Simulation summary

r²SCAN+rVV10 run on Y2Si2O7 (amorphous), reaction Y-O + H2O → Y-OH + H-O of one molecule with one Y-O bond, at one 2.31 Å bond picked as typical, with the attacked Y bonded to 7 O, and the leaving O to 1 Si and 2 Y at angles of 87° and 127° to the bond, at the transition state (remark: a learned potential made the glass; other bonds change too; the highest of 2 saddles; the H passes by way of another atom; the attacked bond doesn't fully break) finished: QTAIM charge of the attacked Y center = 2.29 e, net Bader charge on the departing O = -1.50 e, net Bader charge on the reacting molecule's O = -1.40 e, q_Bader(transferred H) = 0.65 e
PBE0-D3(BJ)//ωB97X-D3(BJ) run on gaseous CoO(OH)2, name: dihydroxooxocobalt (remark: not checked against measurements) finished: adiabatic ionization potential with rearrangement of the cation = 9.60 eV, EA (vertical) = 2.12 eV, adiabatic electron affinity (EA_a) = 3.07 eV, VDE (anion) = 3.72 eV
r²SCAN on HSE06 geometries run on β-gallia, Fe–H complex (Fe(Ga)–H(i)), charge +1, spin 5/2, on the Ga site with 6 O at a mean 2.00 Å, about Cs symmetry, nucleus: Ga with 4 O at 1.83 to 1.85 Å, 3.31 Å from the atom with the most spin, mean of 2 alike (remark: the isotropic part lacks core polarization; in a test radical the isotropic part was over 25% off the all-electron value) finished: A_iso(⁶⁹Ga) = 7.35 MHz, axial hyperfine coupling constant b of ⁶⁹Ga (with A∥ = a + 2b) = 0.90 MHz
binary-encounter-Bethe (BEB) theory on Hartree-Fock orbitals with an ωB97M-V threshold run on gaseous RhOCl, name: chlorooxorhodium (remark: not checked against measurements; its ionization threshold is unsure; Hartree-Fock's electronic state may differ from DFT's) finished: Maxwell-averaged electron ionisation rate coefficient ⟨σv⟩ at T_e = 2 eV = 2.1e-16 m³/s, Maxwell-averaged electron ionisation rate coefficient ⟨σv⟩ at T_e = 3 eV = 1.8e-15 m³/s, Maxwell-averaged electron ionisation rate coefficient ⟨σv⟩ at T_e = 5 eV = 1.2e-14 m³/s, Maxwell-averaged electron ionisation rate coefficient ⟨σv⟩ at T_e = 10 eV = 6.2e-14 m³/s